Computed values

At the r2SCAN level, rhombohedral Ir1 Mn3 Ta2 [R-3m] shows a stabilisation energy of non-collinear magnetic order with respect to the lowest-energy collinear order of 12.3 meV per magnetic atom, a noncollinear stabilization energy with the crystal structure held fixed of 24.8 meV per magnetic atom, an energy lowering from the most stable planar or collinear to a non-coplanar spin structure of 0.0 meV per magnetic atom, an energy gain of the lowest magnetic state found (collinear or noncollinear) over the trial's own order of 12.3 meV per magnetic atom, a ∠(Si, Sj) for the closest spins that are neither parallel nor antiparallel of 120 degrees and a m_net per magnetic atom (spins free to rotate) of 0.00 μ_B.
At the r2SCAN level, cubic Co2 Mn1 Sn1 [Fm-3m] shows a stabilisation energy of non-collinear magnetic order with respect to the lowest-energy collinear order of 0.0 meV per magnetic atom, a noncollinear stabilization energy with the crystal structure held fixed of 0.0 meV per magnetic atom, an energy lowering from the most stable planar or collinear to a non-coplanar spin structure of 0.0 meV per magnetic atom, an energy gain of the lowest magnetic state found (collinear or noncollinear) over the trial's own order of 0.0 meV per magnetic atom, a m_net per magnetic atom (spins free to rotate) of 1.73 μ_B and a net magnetization after relaxing the spin orientations of 1.15 T.